| Formula | Symmetry | Method | Total magnetic moment per atom [Bohr magnetons per atom] |
|---|---|---|---|
| Ta2O5 (ditantalum pentoxide) | #139 | DFT-r2SCAN | 0.00 |
| LiAlSnF6 | R3m | DFT-r2SCAN | 0.00 |
| LaThBeSi3 | #69 | r²SCAN+rVV10 | 0.00 |
| Pb2ScF7 | #71 | DFT-r2SCAN | 0.00 |
| ScMo2B4 | #71 | DFT-r2SCAN | 0.00 |
| Li4Ti11B6O12 | P21/m | DFT-r2SCAN | 0.00 |
| Cs3AgSi4 | #59 | DFT-r2SCAN | 0.00 |
| Ca2CrN3 | #2 | r²SCAN+rVV10 | 0.00 |
| Li4PCl | I41/a | r²SCAN+rVV10 | 0.00 |
| Cs2HI3Cl2 | #12 | vdW-DF-cx | 0.00 |
| Li5RuRhSi3 | #119 | DFT-PBE | 0.00 |
| Zn6Bi | P-3 | DFT-r2SCAN | 0.00 |
| La(CN2)F | Cmcm | DFT-HSE06 | 0.00 |
| AgGa3As2Se2 | P-4m2 | r²SCAN+rVV10 | 0.00 |
| NaI (sodium iodide) | #225 | r²SCAN+rVV10 | 0.00 |
| CaYNi2As2 | #194 | DFT-r2SCAN | 0.00 |